First-principles data

[r²SCAN+D3(BJ)-ATM] stannite Cu2ZnSiTe4 in I-42m, Ir substituting for Zn, 1 in 4 (remark: doubtful): ΔE_sub = 2.14 eV